- scandium sesquitelluride in C2/m, neutral scandium self-interstitial (Scᵢ), cell size N_atoms = 30: DFT-HSE06 computed widest gap near the Fermi level 0.405 eV, computed gap between filled and empty levels 0.000 eV
- SiN2 in Pa-3, Tl substituting for Si, 1 in 16: r2SCAN+D4 computed widest gap near the Fermi level 4.535 eV, computed gap between filled and empty levels 0.000 eV